anatase TiO2 (100) (bulk I41/amd, free-standing slab, 8 cation layers), 2×1 cell, 2 × (O → 2 Cl) on each face, 72 Å² cell
functional: r²SCAN+rVV10
remark: not checked against measurements
surface stress fxx (x along the 7.55 Å cell edge, tensile > 0): 1.81 N/m
surface stress perpendicular to the 7.55 Å cell edge (tensile positive): 1.35 N/m
unsigned shear surface stress along the cell's 7.55 Å side: 0.00 N/m